We ran r2SCAN+rVV10 on EtNH2 adsorbed on bare monoclinic HfO2(-111) (coverage 0.76 per nm², intact) and found that its length of the shortest adsorbate-to-surface N-Hf bond is 2.34 Å, its smallest H-acceptor separation among adsorbate-donated N-H···O hydrogen bonds is 1.90 Å, its maximum change in N–H bond length upon adsorption is 0.024 Å and its maximum change in C–N bond length upon adsorption is 0.015 Å.